DFT results

When P-3m1 TiSe2(0001) on P63/mmc GaS(0001) is calculated with r2SCAN+rVV10, the shortest distance across is 3.71 Å and the interface dipole is 0.113 eV.
We ran r2SCAN+rVV10 on Cmcm CaAg(010) on R-3m Cs2O(0001) and found that its shortest distance across is 3.96 Å and its interface dipole is 1.09 eV.
When rhombohedral Ba2BiSbO6 (10-14) with a tetragonal CoSn2 (101) overlayer is calculated with r2SCAN+rVV10, the shortest distance across is 1.91 Å and the interface dipole is 0.250 eV.
When tetragonal SrO2 (001) with a β-Mo2N (001) overlayer is calculated with r2SCAN+rVV10, the shortest distance across is 1.73 Å and the interface dipole is -1.62 eV.